Computed values

Formula & Symmetry & System & Method & Remark & Result \\
\hline
monoclinic HfZr$_{2}$Se$_{3}$Te$_{3}$ & Cm & 2D sheet, 1-layer-thick film & LDA & - & density of electronic states g(E) within roughly 0.2 eV on either side of the Fermi level 0.222 states/eV per atom \\
Ti5In & P-62m & (10-10) surface, 17.5 Å film & r2SCAN+SOC & - & density of electronic states g(E) within roughly 0.2 eV on either side of the Fermi level 1.113 states/eV per atom \\
monoclinic Au$_{3}$In$_{2}$Sn & P2$_{1}$/m & (010)-oriented surface, 7.7 Å thick film & r²SCAN & doubtful & density of electronic states g(E) within roughly 0.2 eV on either side of the Fermi level 0.390 states/eV per atom \\
tetragonal Ag$_{7}$Cu & P4/mmm & (110)-oriented surface, 4.0 Å thick film & HSE & - & density of electronic states g(E) within roughly 0.2 eV on either side of the Fermi level 0.233 states/eV per atom \\
rhombohedral Zr$_{2}$ZnN & R$\bar{3}$m & (11$\bar{2}$0)-oriented surface, 4.9 Å thick film & vdW-DF-cx & - & density of electronic states g(E) within roughly 0.2 eV on either side of the Fermi level 0.647 states/eV per atom \\
tetragonal TiIr$_{2}$Ga & I4/mmm & - & WC & - & density of electronic states g(E) within roughly 0.2 eV on either side of the Fermi level 0.254 states/eV per atom; Fermi velocity averaged over the Fermi surface 7.248 10⁵ m/s \\
tetragonal Zr$_{2}$PdAl & P4/mmm & (110)-oriented surface, 8.5 Å thick film & HSE12s & - & density of electronic states g(E) within roughly 0.2 eV on either side of the Fermi level 0.812 states/eV per atom \\
hcp aluminum & - & (10$\bar{1}$1)-oriented surface, 10.9 Å thick film & r2SCAN+D3(BJ)-ATM & - & density of electronic states g(E) within roughly 0.2 eV on either side of the Fermi level 0.453 states/eV per atom \\
tetragonal NiCuZnAl & P4mm & - & GGA-PBEsol & - & density of electronic states g(E) within roughly 0.2 eV on either side of the Fermi level 0.339 states/eV per atom; Fermi velocity averaged over the Fermi surface 8.080 10⁵ m/s; shear modulus (VRH average) 53.54 GPa; Hill-averaged Young's modulus 143.7 GPa; elastic stiffness coefficient c$_{11}$ 175.5 GPa; elastic stiffness coefficient c$_{12}$ 143.2 GPa \\
tetragonal ScNi$_{5}$Al$_{4}$ & P4/mmm & - & HSE & - & density of electronic states g(E) within roughly 0.2 eV on either side of the Fermi level 0.378 states/eV per atom \\
tetragonal NbCuAl & I4mm & (100)-oriented surface, 7.2 Å thick film & BEEF-vdW & - & density of electronic states g(E) within roughly 0.2 eV on either side of the Fermi level 0.699 states/eV per atom \\
trigonal Mo$_{3}$RuCo$_{2}$Si$_{3}$ & P3m1 & (11$\bar{2}$0)-oriented surface, 3.9 Å thick film & r²SCAN & - & density of electronic states g(E) within roughly 0.2 eV on either side of the Fermi level 0.879 states/eV per atom \\
tetragonal Pd$_{6}$ZnSi & I4/mmm & (100)-oriented surface, 4.0 Å thick film & HSE03 & doubtful & density of electronic states g(E) within roughly 0.2 eV on either side of the Fermi level 0.302 states/eV per atom \\
orthorhombic MgRh$_{3}$In$_{2}$ & Cmmm & (010)-oriented surface, 13.4 Å thick film & v2-sregTM & - & density of electronic states g(E) within roughly 0.2 eV on either side of the Fermi level 0.440 states/eV per atom \\
VW & - & (001) film, about 9 Å thick ({110} on the underlying cubic axes), with Hf for the outermost V & MS-PBEl & - & density of electronic states g(E) within roughly 0.2 eV on either side of the Fermi level 0.968 states/eV per atom \\
hexagonal Mg$_{4}$Zn$_{3}$ & P6$_{3}$/m & (0001)-oriented surface, 11.5 Å thick film & vdW-DF-cx & - & density of electronic states g(E) within roughly 0.2 eV on either side of the Fermi level 0.416 states/eV per atom \\